HSE06 hybrid DFT gives Br₅CaCoRb (C2/c, #15) a calculated energy gap of 4.39 eV.
HSE06 hybrid DFT gives HfO₆Ti₂ (C2/m, #12) a calculated energy gap of 4.70 eV.